Calculated properties

With CCSD(T)//ωB97X-D3(BJ), we obtain for gaseous TaS (name: tantalum monosulfide) (remark: not checked against measurements; includes a large, rough spin-orbit shift; a ground state's spin is unsure) an AEA of 1.21 eV.

With ωB97M-V//ωB97X-D3(BJ), we obtain for gaseous SiCpF3 (name: (cyclopentadienyl)trifluorosilane) (remark: not checked against measurements; the ion is at best metastable) an AEA of -0.33 eV and a negative-ion vertical detachment energy of 2.03 eV.

With ωB97M-V//ωB97X-D3(BJ), we obtain for gaseous SnPhCl2 (name: dichloro(phenyl)tin) (remark: not checked against measurements) an AEA of 3.31 eV.

With ωB97M-V//ωB97X-D3(BJ), we obtain for gaseous YCl(NHMe) (name: chloro(methylamido)yttrium) (remark: not checked against measurements) an AEA of 1.10 eV.

Calculations on gaseous Ti(NH2)2(NMe2) (name: diamido(dimethylamido)titanium) with CCSD(T)//ωB97X-D3(BJ) (remark: not checked against measurements; a ground state's spin is unsure; the ion is at best metastable) yield an AEA of -0.05 eV and a negative-ion vertical detachment energy of 0.29 eV.

With ωB97M-V//ωB97X-D3(BJ), we obtain for gaseous La(SH)2 (name: bis(sulfanyl)lanthanum) (remark: not checked against measurements; a ground state's spin is unsure) an AEA of 1.32 eV and a negative-ion vertical detachment energy of 1.35 eV.

With ωB97M-V//ωB97X-D3(BJ), we obtain for gaseous Al (name: aluminium atom) (remark: not checked against measurements) an AEA of 0.32 eV.

Calculations on gaseous AsPhCl (name: chloro(phenyl)arsenic) with ωB97M-V//ωB97X-D3(BJ) (remark: not checked against measurements) yield an AEA of 1.63 eV.

With PBE0-D3(BJ)//ωB97X-D3(BJ), we obtain for gaseous BH2 (name: boron dihydride) (remark: not checked against measurements; a ground state's spin is unsure) an AEA of 0.40 eV and a negative-ion vertical detachment energy of 0.39 eV.

With ωB97M-V//ωB97X-D3(BJ), we obtain for gaseous Fe(NO)2 (name: dinitrosyliron) (remark: not checked against measurements; spin-contaminated; a species has a lower electronic state than the one used; the ion may have a lower form) an AEA of 0.99 eV and a negative-ion vertical detachment energy of 1.91 eV.

Calculations on gaseous ZrCp(NH2) (name: amido(cyclopentadienyl)zirconium) with CCSD(T)//ωB97X-D3(BJ) (remark: not checked against measurements; a ground state's spin is unsure; spin-contaminated) yield an AEA of 0.50 eV and a negative-ion vertical detachment energy of 0.49 eV.

Calculations on gaseous Hf(NEtMe)3 (name: tris(ethylmethylamido)hafnium) with B2GP-PLYP-D3(BJ)//ωB97X-D3(BJ) (remark: not checked against measurements; more diffuse functions might bind the anion more) yield an AEA of 0.14 eV and a negative-ion vertical detachment energy of 0.24 eV.

Calculations on gaseous Ta(O)H(OiPr)2 (name: hydridodiisopropoxooxotantalum) with r²SCAN-D4//ωB97X-D3(BJ) (remark: not checked against measurements; the ion is at best metastable; a dipole-bound anion wouldn't show in this basis) yield an AEA of -0.07 eV.

Calculations on gaseous MoSF (name: fluorosulfidomolybdenum) with PBE0-D3(BJ)//ωB97X-D3(BJ) (remark: not checked against measurements; a ground state's spin is unsure) yield an AEA of 1.71 eV and a negative-ion vertical detachment energy of 1.92 eV.

With B2GP-PLYP-D3(BJ)//ωB97X-D3(BJ), we obtain for gaseous Ru(PhEt)(chd) (name: (1,3-cyclohexadiene)(ethylbenzene)ruthenium) (remark: not checked against measurements; the ion is at best metastable) an AEA of -0.74 eV and a negative-ion vertical detachment energy of 0.09 eV.

With ωB97M-V//ωB97X-D3(BJ), we obtain for gaseous SiH3SiH2SiH2 (remark: not checked against measurements) an AEA of 2.07 eV.